DFT results

r2SCAN and HSE06 run on PdInF6 (P-1) finished: electronic permittivity = 2.77, ionic permittivity = 3.14, refractive index = 1.66, birefringence = 0.058, reflectance below the gap = 0.062, electronic polarisability = 9.61 Å³ per formula unit
r2SCAN and r2SCAN+rVV10 run on monoclinic In2Te3 (Cc, monoclinic) finished: electronic permittivity = 8.87, ionic permittivity = 4.14, refractive index = 2.98, birefringence = 0.096, reflectance below the gap = 0.247, electronic polarisability = 31.2 Å³ per formula unit
r2SCAN meta-GGA run on orthorhombic Ag2S (Cmcm, orthorhombic) finished: electronic permittivity = 8.25, ionic permittivity = 3.80, refractive index = 2.87, birefringence = 0.294, reflectance below the gap = 0.234, electronic polarisability = 10.3 Å³ per formula unit [measured: Ag2S (P21/c): refractive index = 3.55 (at 589 nm)]
r2SCAN and r2SCAN+rVV10 run on Cd2ZnTe2Se (Cmc21) finished: electronic permittivity = 7.15, ionic permittivity = 3.07, refractive index = 2.67, birefringence = 0.028, reflectance below the gap = 0.208, electronic polarisability = 29.0 Å³ per formula unit
HSE06 hybrid DFT run on corundum-type Ta2Mg4O9 (P-3c1, trigonal) finished: electronic permittivity = 3.47, refractive index = 1.86, birefringence = 0.020, reflectance below the gap = 0.091, electronic polarisability = 17.4 Å³ per formula unit
r2SCAN meta-GGA run on orthorhombic CuCsO2 (Cmcm, orthorhombic) finished: electronic permittivity = 3.65, ionic permittivity = 3.23, refractive index = 1.91, birefringence = 0.745, reflectance below the gap = 0.098, electronic polarisability = 9.82 Å³ per formula unit
r2SCAN and r2SCAN+rVV10 run on BiScSe3 (P21/m) finished: electronic permittivity = 10.1, ionic permittivity = 20.8, refractive index = 3.19, birefringence = 0.508, reflectance below the gap = 0.273, electronic polarisability = 24.6 Å³ per formula unit
HSE06 hybrid DFT run on monoclinic ScSr2SbO6 finished: electronic permittivity = 3.72, refractive index = 1.93, birefringence = 0.009, reflectance below the gap = 0.100, electronic polarisability = 14.8 Å³ per formula unit
HSE06 hybrid DFT run on triclinic BaP2F12 (P1, triclinic) finished: electronic permittivity = 1.92, refractive index = 1.39, birefringence = 0.013, reflectance below the gap = 0.026, electronic polarisability = 11.1 Å³ per formula unit
HSE06 hybrid DFT run on pyrochlore In2Mn2O7 finished: electronic permittivity = 6.44, refractive index = 2.54, birefringence = 0.000, reflectance below the gap = 0.189, electronic polarisability = 17.7 Å³ per formula unit
HSE06 hybrid DFT run on SnGeSe4 (P-42c) finished: electronic permittivity = 6.78, refractive index = 2.60, birefringence = 0.050, reflectance below the gap = 0.198, electronic polarisability = 26.9 Å³ per formula unit
HSE06 hybrid DFT run on delafossite GaCuO2 finished: electronic permittivity = 4.75, refractive index = 2.18, birefringence = 0.238, reflectance below the gap = 0.138, electronic polarisability = 5.78 Å³ per formula unit